{"compound": "Hf-Be compound HfBe2", "space_group": "P6/mmm", "method": "r2SCAN", "total magnetic moment per atom [μB per atom]": 0.00}
{"compound": "Sr4Os6O19", "space_group": "I23", "method": "HSE06", "computed energy band gap [eV]": 1.23}
{"compound": "langasite-type SNGS", "method": "r2SCAN", "mean atomic volume [Å³ per atom]": 13.2}
{"compound": "Ga4Te3S", "space_group": "P63mc", "method": "r2SCAN+rVV10", "total magnetic moment per atom [μB per atom]": 0.00}
{"compound": "Ba-Al compound Ba2Al", "space_group": "C2/m", "method": "r2SCAN+rVV10", "mean atomic volume [Å³ per atom]": 47.0}
{"compound": "palladium bismuth sulfide Pd3Bi2S2", "space_group": "I2_13", "method": "r2SCAN+rVV10", "E_form [eV atom⁻¹]": -0.40}
{"compound": "ZnBe2Te3", "space_group": "Imm2", "system": "temperature: 300", "method": "r2SCAN", "maximum directional lattice thermal conductivity at room temperature from the Boltzmann transport equation with r2SCAN [W/m·K]": 23.50, "isotropic average of the lattice thermal conductivity tensor at room temperature without isotopic disorder (phonon Boltzmann equation, r2SCAN meta-GGA) [W/m·K]": 22.30, "4ph scattering rate Γ_4ph normalised by the total rate for heat-carrying modes at room temperature (BTE with r2SCAN force constants) [%]": 7.7, "phonon MFP at 50% of cumulative κL at room temperature from the Boltzmann transport equation with r2SCAN [nm]": 144.5, "aa component of the lattice thermal conductivity tensor at room temperature (BTE with r2SCAN force constants) [W/m·K]": 23.50, "lattice thermal conductivity along the b axis at room temperature (BTE, r2SCAN) [W/m·K]": 17.62}
{"compound": "Hf2Pt3", "space_group": "I4/mmm", "system": "(112) surface", "method": "r2SCAN", "surface energy [J m⁻²]": 1.83}
{"compound": "Sb2OS2 (antimony oxysulfide)", "space_group": "P4/nmm", "method": "vdW-DF-cx", "E_form [eV atom⁻¹]": -0.64}
{"compound": "HfF4", "space_group": "P42/m", "experimental value": "HfF4 (monoclinic, C2/c): density 7.13 g/cm³", "method": "r2SCAN0", "computed smallest direct gap [eV]": 9.57, "mass per unit volume [g/cm3]": 7.20, "formation energy ΔEcp relative to the most competing phases [meV per atom]": -4180}
{"compound": "GeSi7O16", "space_group": "Immm", "method": "r2SCAN", "aa component of the lattice thermal conductivity tensor at room temperature (BTE with r2SCAN force constants) [W/m·K]": 41.81, "lattice thermal conductivity along the b axis at room temperature (BTE, r2SCAN) [W/m·K]": 44.31, "c-axis κ_lat at room temperature from first-principles Boltzmann transport (r²SCAN) [W/m·K]": 49.92, "phonon MFP at 50% of cumulative κL at room temperature from the Boltzmann transport equation with r2SCAN [nm]": 98.5, "isotropic average of the lattice thermal conductivity tensor at room temperature without isotopic disorder (phonon Boltzmann equation, r2SCAN meta-GGA) [W/m·K]": 46.57, "4ph scattering rate Γ_4ph normalised by the total rate for heat-carrying modes at room temperature (BTE with r2SCAN force constants) [%]": 2.0}
{"compound": "zinc iron chloride ZnFe2Cl8", "space_group": "C2/m", "method": "r2SCAN+U+rVV10", "mean atomic volume [Å³ per atom]": 22.4}